Calculated properties

## AgMnSe4SnZn [No. 5], parallel (FM) spin order
DFT-PBEsol results
V/N: 25.6 A^3/atom